Q: What does PET-MAD-S 1.6 (machine-learned potential) give for CaCN2 in P63/mmc?
A: The bulk modulus is 67 GPa.

Q: What does PBEsol give for Cu4In2Sn in R-3m?
A: The density is 8.467 g/cm³, the mean distance to the nearest neighbour is 2.647 Å, the lattice constant a is 3.133 Å, the lattice constant c is 41.70 Å and the mean distance from the Cu site to its 6 nearest neighbours is 2.658 Å.

Q: What does r2SCAN give for Ti₃RuCoCu in No. 139?
A: The volume is 14.1 Å³/atom.

Task: estimate the r²SCAN+rVV10 result for Pb₂HgS₂I₂ in No. 12.
Answer: volume 32.1 Å³/atom

Q: What does PBEsol give for In4Cd3 in R-3m (at 3 GPa) (remark: doubtful)?
A: The density of states within about 0.2 eV of the Fermi level is 0.397 states/eV per atom.

Q: What does r2SCAN give for LaAuSe in No. 129?
A: The volume is 28.7 Å³/atom.

Q: What does LDA (VWN) give for HfMo₃S₆Te₂ in No. 156?
A: The density of states within about 0.4 eV of the Fermi level is 0.182 states/eV per atom.

Q: What does TM give for InGa2Al2P5 in C2221 (remark: doubtful: it includes the strain energy of another functional's geometry)?
A: The energy relative to the I-4m2 order is -4.666 meV/atom.

Task: estimate the PET-OMAD-S (machine-learned potential) result for InAl₂N₂As in No. 156.
Answer: volume 15.8 Å³/atom

Q: What does r²SCAN+D3(BJ) give for 4Hc-TaSe₂ (+1% biaxial strain in the (0001) plane, other dimensions held)?
A: The mean distance to the nearest neighbour is 2.602 Å, the shortest distance from Ta to its first shell of neighbours is 2.600 Å and the longest distance from Ta to its first shell of neighbours is 2.605 Å.

Q: What does PBEsol give for Fe₄NiGa₂ in No. 166?
A: The volume is 11.6 Å³/atom.

Q: What does r2SCAN give for Ti₂HfMoC₄ in No. 12 (+1.5% biaxial strain in the (001) plane)?
A: The volume is 11.0 Å³/atom.

Task: estimate the r2SCAN result for V₉MoW in No. 8 (at 1.5 GPa).
Answer: calculated band gap 0.00 eV

Task: estimate the vdW-DF3-opt2 result for Bi2Sb2Se3 in R-3m.
Answer: volume 29.5 Å³/atom

Task: estimate the PET-OMat-S (machine-learned potential) result for MgCr₃VSe₈ in No. 160.
Answer: formation energy -0.65 eV/atom

Task: estimate the WC result for W₃ReO₁₂ in No. 107.
Answer: density of states within about 0.4 eV of the Fermi level 0.144 states/eV per atom

Q: What does rVV10 give for Hf2VS2Se4 in P-3m1 (-1.6% uniaxial strain along [0001])?
A: The net magnetic moment is 0.12 μB/atom.

Task: estimate the PBEsol result for Mg₂ZrSnO₆ in No. 146.
Answer: formation energy -2.71 eV/atom

Task: estimate the r²SCAN-L result for Pu₂Pd₂In in No. 127 (remark: not the ground state).
Answer: net magnetic moment 2.12 μB/atom

Task: estimate the PBEsol result for ZnAl₂SnO₆ in No. 146 (R3 order with 77% unlike pairs).
Answer: mean electron effective mass 0.31 m_e

Task: estimate the DD-RSH-CAM result for C₃H₆N₈ in No. 2 (at 2 GPa).
Answer: calculated band gap 6.89 eV

Q: What does HSE06 give for Al₂Mo₅ in No. 12?
A: The formation energy is -0.12 eV/atom.

Q: What does r²SCAN+rVV10 give for Ba₃Mn₂FeO₉ in No. 156 (+1.5% biaxial strain in the (0001) plane) (remark: doubtful: the smearing may have much effect on the result)?
A: The net magnetic moment is 0.26 μB/atom.

Task: estimate the r2SCAN result for Co₃Al₂ in No. 166 (+1.6% uniaxial strain along [0001], other dimensions held).
Answer: mean distance to the nearest neighbour 2.471 Å, shortest distance from Al to its first shell of neighbours 2.475 Å and longest distance from Al to its first shell of neighbours 2.616 Å

Q: What does MACE-MPA-0 (machine-learned potential) give for MnIr₂Zn in No. 123 (remark: not the ground state)?
A: The bulk modulus is 193 GPa.

Task: estimate the rigid-ion Morse (force field) result for BaZrGeO₅ in No. 15.
Answer: lowest optical phonon at the zone centre (negative if imaginary) 33.63 cm⁻¹

Task: estimate the SCAN+rVV10 result for Sn3Pb3Se5Te in P3m1.
Answer: formation energy -0.44 eV/atom

Task: estimate the PET-OMat-S (machine-learned potential) result for Ba₂SrCu₃As₃ in No. 155 (+0.5% uniaxial strain along [11-20]).
Answer: energy relative to the unstrained cell 0.208 meV/atom and uniaxial stress, positive in tension 0.514 GPa

Q: What does PBEsol give for Sr₂CoWO₆ in No. 225?
A: The formation energy is -2.41 eV/atom.

Q: What does PBE0 give for LaScAg₂Cd₂P₄ in No. 156?
A: The calculated smallest direct gap is 2.066 eV.

Task: estimate the HSEsol result for AgGaCl4 in P-1.
Answer: calculated band gap 4.50 eV

Q: What does MACE-MPA-0 (machine-learned potential) give for ErSnO in No. 129?
A: The lowest optical phonon at the zone centre (negative if imaginary) is 12.00 cm⁻¹.